DFT results

With CCSD(T) with measured sublimation enthalpies, we obtain for the reaction Mo(N(CH3)2)4(g) + 3 CH3CH2OH(g) → Mo(s) + HN(CH3)2(g) + 3 CH3CHO(g) + 3/2 C2H2(g) + 3 HCN(g) + 17/2 H2(g) a reaction enthalpy at 298 K of 8.35 eV.
With CCSD(T) with measured sublimation enthalpies, we obtain for the reaction RuCp2(g) + CH3CH(CH3)OH(g) → Ru(s) + 2 CpH(g) + CH3C(CH2)OH(g) a reaction enthalpy at 298 K of 1.60 eV.